Computed values

formula & symmetry & theory & shear modulus [GPa] & Young's modulus [GPa] \\
\hline
SrZrSiO5 & C2/c, No. 15 & r2SCAN+rVV10 & 50 & 131 \\